Calculated properties

## otherwise H-covered Si(001)-2×1, reaction SiH3CH3(g) → SiH3* + CH3* (dissociative adsorption) at neighbouring atoms of two dimers in one row (bare Si and bare Si), 2.36 nm² cell
HSE06-D3(BJ)//r2SCAN+rVV10 results
remark: r2SCAN+rVV10 missed its lab check on barriers
activation barrier (from the adsorbed state): 0.96 eV
transition-state energy (relative to the separated reactants): 0.52 eV
reverse barrier: 3.18 eV
overall barrier (largest rise from any state to a later one): 0.96 eV

## rutile germanium dioxide (space group P42/mnm), Ga-on-Ge substitution (Ga_Ge), lowest-energy structure taken separately for each charge
HSEsol results
remark: not checked against measurements
relaxation volume (charge 0): 3.7 Å³

## reaction of adsorbed SiN(CH3)2 with adsorbed H to give adsorbed HN(CH3)2 and adsorbed Si on the Si-terminated (110) surface of Mo3Si
RPBE//rev-vdW-DF2 results
remark: not checked against measurements
reaction energy (each species adsorbed separately): -0.43 eV

## gaseous Ru(acac)3, acac: acetylacetonato
ωB97M-V//PBE0-D3(BJ) results
ground-state spin multiplicity: 2